DFT results

[AM05] Ba2SrPb2Nb4O15 (space group P3m1) (remark: doubtful: it includes the strain energy of another functional's geometry): energy of mixing ΔE_mix (reference states: Ba3Pb2Nb4O15 and Sr3Pb2Nb4O15, both in space group P3m1) = -0.467 meV/atom